Calculations on Ca2Ir2Ga (No. 71) with OFR2 yield a calculated energy band gap of 0.00 eV.
Calculations on the (0 1 0) facet of ordered GaP0.75Sb0.25 (No. 8) (4.0 Å thick) with GGA-PBEsol yield an EA of 3.76 eV.
With HSE, we obtain for a (010) slab of TiCoNi2Al2 (film thickness ~12 Å, plane indexed on the ordered lattice, Cu replacing the outermost Al atoms) an electronic DOS in a window of about ±0.2 eV centered on the Fermi energy of 0.412 states/eV per atom.
Calculations on neutral antisite Sn on the Nb sublattice (Sn_Nb) (site 1 of 2) in SnHfNb2S8 (No. 10) (supercell of 24 atoms) with optB86b-vdW yield an electronic DOS in a window of about ±0.4 eV centered on the Fermi energy of 0.384 states/eV per atom.